Simulation summary

| crystal | system | functional | shortest nonbonded distance from adsorbate Zn to surface Se [Å] |
|---|---|---|---|
| ZnEt2 adsorbed on a free monolayer of WSe2 | coverage 0.66 × 10¹⁴ cm⁻², molecular state | r2SCAN+rVV10 | 3.65 |